Computed values

crystal	symmetry	theory	remark	ΔH_f [eV/atom]
W₂P	No. 140	DFT (r2SCAN)	-	-0.02
CrMo2Co6Zn3	Cmmm	BLYP	doubtful: it includes the strain energy of another functional's geometry	0.06
GaAsS₃Se	No. 1	DFT (LDA)	-	-0.30
NaBeBi	No. 194	DFT-PBEsol	-	0.00
V2GaN	R-3m	hybrid DFT (HSE06)	-	-0.76
MgHf₂Zr	No. 99	LAK	-	0.03
LiO8	P-1	DFT (LDA)	-	-0.66
BaAs₂Te₄	No. 166	DFT (LDA)	-	-0.42
rhombohedral ScCuO₂	-	SevenNet-l3i5 (machine-learned potential)	-	-2.38
Cr₂Ga	No. 139	DFT-PBEsol	-	-0.06
MgBe2Te3	Cc	DFT-PBEsol	-	-0.47
Pd₃TeS₃Se₂	No. 156	r²SCAN+D3(BJ)	-	-0.31
BaCo2Sb2	I4/mmm	hybrid DFT (HSE06)	doubtful: it relaxed to a cell whose proportions differ from the given one's by over 8%	-0.54
CaSn₂Sb	No. 123	MACE-MPA-0 (machine-learned potential)	-	-0.41
Pb₅S₄Te	No. 166	r²SCAN+rVV10	-	-0.67
SrAgSn₃	No. 107	optB88-vdW	doubtful: it includes the strain energy of another functional's geometry	-0.34